Simulation summary

formula & case & theory & magnetic moment of the Mn solute [μB] \\
\hline
L1₂ Al$_3$Sc Σ3 (112)[1-10] symmetric tilt grain boundary with Mn replacing Sc & solute coverage 0.61 atoms/nm² & PBEsol & 2.29 \\
Mn at the (20-21)[1-210] symmetric tilt grain boundary in hcp Ru & substitutional (Ru replaced), solute loading 4.18 atoms per nm² & LDA & 2.48 \\